Simulation summary

Calculations on boron substituting for silicon in alpha-quartz SiO2 (charge +1, spin 1, about C2 symmetry, nucleus: O with 1 B at 1.47 Å and 1 Si at 1.69 Å, with the most spin, mean of 2 alike) with DD-PBE0 on HSE06 geometries (remark: a lower, rearranged state exists; HSE06, which gave the structure, may spread the hole too far) yield an isotropic ¹⁷O hyperfine coupling a of -30.2 MHz, an axial ¹⁷O hyperfine coupling b (A∥ = a + 2b) of -54.4 MHz, a quadrupole coupling eQVzz/h of ¹⁷O of 11.0 MHz and a net spin on the atom (in its Voronoi cell) of 0.676 electrons.
Calculations on an oxygen vacancy in monoclinic HfO2 (#14) (charge -1, spin 1/2, on the O site with 4 Hf at a mean 2.20 Å, about C1 symmetry, nucleus: O with 3 Hf at 2.02 to 2.10 Å, 2.08 Å from the atom with the most spin) with HSE06 hybrid DFT yield an isotropic ¹⁷O hyperfine coupling a of -3.65 MHz, an axial ¹⁷O hyperfine coupling b (A∥ = a + 2b) of -3.03 MHz, a quadrupole coupling eQVzz/h of ¹⁷O of 1.04 MHz, a field-gradient asymmetry η of 0.50, a net spin on the atom (in its Voronoi cell) of 0.050 electrons and a net p spin on the atom (in its PAW sphere) of 0.010 electrons.